DFT results

Formula; Symmetry; System; Method; Remark; Result
LiGaO2; Pna21; (100) surface, 13.5 Å film; MACE-MPA-0 (machine-learned potential); -; E_surf 1.21 J/m^2
VSn₃S₈; P-3m1; sheet, number of layers: 1; PBE+D3(BJ); doubtful: the cell's symmetry or starting geometry may have kept it from a lower structure; "average nearest-neighbour interatomic distance 2.479 Å; thickness between the outermost atoms 3.005 Å"